Simulation summary

[DFT (PBEsol)] MgCdTeS [Pm], +3.6% shear strain between [001] and [010]: min. optical phonon freq. at Γ (imag. as negative) = 24.55 cm⁻¹
[PET-MAD-S 1.6 (machine-learned potential)] In3Ru [P42/mnm, #136], +1.2% shear strain between [001] and [110]: total energy per atom referenced to zero strain = 0.762 meV/atom, shear stress component = 0.879 GPa
[MS0] ScSO [Cm] (remark: doubtful: the cell and its end members may not have kept one structure): excess enthalpy over a mechanical mixture of C2/m ScO2 and C2/m ScS2 = 104.3 meV/atom
[r2SCAN-L] Zn4HfTi [F-43m, #216]: net magnetization = 0.4 Bohr magnetons per atom
[HSE06 hybrid DFT] beta-strontium carbodiimide: calculated electronic band gap = 4.4 eV
[DFT (PBEsol)] Co3ScB2 [P6/mmm, #191], +3% uniaxial strain along [11-20] (remark: without LO-TO splitting): top zone-centre optical mode = 680 cm⁻¹
[rMS-RPBEl] Ni2Te [Cmcm, #63]: calculated electronic band gap = 0.0 eV
[HSE06 hybrid DFT] RuSrBa2O6 [R-3, #148] (remark: not the ground state): net magnetization = 0.2 Bohr magnetons per atom
[DD-r2SCANH] GaIrTiMg [F-43m, #216]: calculated electronic band gap = 1.5 eV
[BEEF-vdW] CaGe3S4 [Pm], +1.2% biaxial strain in the (010) plane: total energy per atom referenced to zero strain = 1.126 meV/atom, mean in-plane stress (negative in compression) = 0.725 GPa
[HSE06 hybrid DFT] dizirconium carbide [P-3m1, #164]: mean density of states in a window of roughly ±0.2 eV centred on E_F = 0.415 states/eV per atom
[vdW-DF-cx] Sc2HfCu [P4/mmm]: calculated electronic band gap = 0.0 eV
[r2SCAN meta-GGA] LaPt5P [P4/mmm]: enthalpy of formation = -0.7 eV/atom
[r2SCAN meta-GGA] L1₂-ordered AgPd3, -0.75% biaxial strain in the (001) plane (remark: doubtful): average Fermi velocity = 3.112 10⁵ m/s
[SevenNet-l3i5 (machine-learned potential)] ZnAuPdLa [R3m, #160]: enthalpy of formation = -0.7 eV/atom
[DFT (PBEsol)] Hf3CuN4 [Pm-3m, #221]: Voigt-Reuss-Hill Poisson ratio ν_VRH = 0.263, longitudinal wave velocity of the polycrystalline aggregate = 6.176 km/s, transverse elastic wave velocity in the polycrystal = 3.502 km/s, Debye temperature from elastic constants = 520.7 K
[r2SCAN meta-GGA] α-diplatinum silicide: mean density of states in a window of roughly ±0.2 eV centred on E_F = 0.237 states/eV per atom, average Fermi velocity = 11.16 10⁵ m/s
[r2SCAN meta-GGA] Mo2PbCaO8 [I-4, #82]: CBM effective mass = 2.11 m0
[r2SCAN+D3(BJ)] Cd2CsBO3Cl2 [R32, #155]: CBM effective mass = 0.54 m0
[PET-OMAD-S (machine-learned potential)] beta-gallium sesquioxide [C2/m, #12], +3% biaxial strain in the (010) plane, other dimensions held: total energy per atom referenced to zero strain = 21.91 meV/atom, mean in-plane stress (negative in compression) = 10.35 GPa
[r2SCAN+D3(BJ)] In2BiSbTe6 [Pm, #6], +1.5% biaxial strain in the (001) plane: d_max from In to its first coordination shell = 3.178 Å, lattice strain Δd/d_0 of the (001) planes = -1.705 %
[OFR2] Mg2B [R-3m, #166]: enthalpy of formation = -0.1 eV/atom
[WC] PbNa2Cl4 [Cmmm, #65]: calculated electronic band gap = 3.6 eV
[DFT (PBEsol)] aluminum monophosphide [P42/mnm, #136]: enthalpy of formation = -0.5 eV/atom; vs measured: AlP (cubic, F-43m): formation enthalpy -164.4 kJ/mol (298 K)
[DFT-LDA] BiSc2SbSe2 [P4mm, #99]: mean density of states in a window of roughly ±0.4 eV centred on E_F = 0.436 states/eV per atom, excess enthalpy over a mechanical mixture of P4/nmm ScSbSe and P4/nmm ScBiSe = 2.618 meV/atom
[r2SCAN meta-GGA] HgP2 [Pna21, #33], +1.5% uniaxial strain along [001], other dimensions held: static relative permittivity = 16
[PET-OMat-S (machine-learned potential)] Mg3BeS2Te2 [R3m, #160]: Hill shear modulus = 18.79 GPa, aggregate Young's modulus Y (VRH) = 49.68 GPa, C11 = 77.35 GPa, C12 = 31.51 GPa, C13 = 27.94 GPa, C33 = 89.43 GPa
[PET-OMAD-S+D3(BJ) (machine-learned potential)] Zn3S2Se [P3m1, #156], +3% biaxial strain in the (0001) plane: mean atomic volume = 20 Å3/atom
[HSE12s] titanium monosilicide [P21/m, #11]: calculated electronic band gap = 0.0 eV; vs measured: TiSi (Pnma): band gap 0 eV (metallic, no gap)
[SG4] SnPdLuLi [F-43m, #216]: mean atomic volume = 18 Å3/atom
[DFT (PBEsol)] GaAlAsSb [Pmc21]: min. optical phonon freq. at Γ (imag. as negative) = 45.93 cm⁻¹, average κ_L at room temperature = 21.27 W m⁻¹ K⁻¹, isotopically pure lattice thermal conductivity κ_pure at room temperature, averaged over x, y and z = 21.60 W m⁻¹ K⁻¹
[r2SCAN+D3(BJ)] Zn3Ag [Cmmm]: mean atomic volume = 15 Å3/atom